Calculated properties

LaCo2BP [I4mm], neutral P-on-B antisite, 25-atom cell, from the pure elements | MACE-MPA-0 (machine-learned potential) | ΔE_f: -1.01 eV
Al5GaSrBa4 [P-6m2], neutral vacant aluminum site (3-fold site), 33-atom cell, from the pure elements | r2SCAN | ΔE_f: 1.10 eV
YScAgIn [F-43m], neutral In-on-Ag antisite, 32-atom cell, from the pure elements | PET-OMAD-S (machine-learned potential) | ΔE_f: -0.33 eV
Ru2Ti5C3 [R-3m], neutral vacant titanium site (site 3 of 3), 40-atom cell, from the pure elements | PET-OMAD-S (machine-learned potential) | ΔE_f: 5.32 eV